Simulation summary

- H⁻ formation from gaseous GeH3(NCO) by electron-induced ion-pair dissociation, leaving GeH2(NCO)⁺: B2GP-PLYP-D3(BJ)//ωB97X-D3(BJ) (remark: not checked against measurements) thermochemical onset at 0 K 10.70 eV